{"compound": "YScCS", "space_group": "P-3m1", "method": "DFT-PBEsol", "formation energy [eV per atom]": -1.34}
{"compound": "K2CaTiS4", "space_group": "P2/m", "method": "DFT-PBEsol", "formation energy [eV per atom]": -1.53}
{"compound": "AlNbO4 (aluminum orthoniobate)", "space_group": "P2_12_12", "method": "MS1", "formation energy [eV per atom]": -2.88}
{"compound": "MgYNiCu", "space_group": "F-43m", "method": "DFT (LDA)", "formation energy [eV per atom]": -0.22}